| Crystal | Method | Remark | Result |
|---|---|---|---|
| Sn(100) on Al2O3(0001) (corundum structure) | r2SCAN+rVV10 with HSE06 band edges | - | Schottky barrier height for electrons 4.75 eV |
| Sn(101) [I4₁/amd] on top of Cu₂CdGeSe₄(103) [I4̄2m] | r2SCAN+rVV10 with HSE06 band edges | this method failed a lab check: a barrier's change between two metals on one substrate | Schottky barrier height for electrons 0.21 eV; Schottky barrier height for holes 0.61 eV |
| Zn(0001) [P6₃/mmc] on top of KNdS₂(101̄4) [R3̄m] | r2SCAN+rVV10 with HSE06 band edges | this method failed a lab check: a barrier's change between two metals on one substrate; 4f levels left out | Schottky barrier height for electrons 0.80 eV; Schottky barrier height for holes 2.27 eV |
| NbSe₂(0001) [P6₃/mmc] on top of CuInO₂(011̄2) [R3̄m] | r2SCAN+rVV10 with HSE06 band edges | this method failed a lab check: a barrier's change between two metals on one substrate | Schottky barrier height for electrons 0.78 eV; Schottky barrier height for holes 0.91 eV |